HSE06 hybrid DFT predicts that the (11-20) hexagonal CoIr surface [P-6m2] (t_film = 4.0 Å) has a net magnetization of 1.62 Bohr magnetons per atom.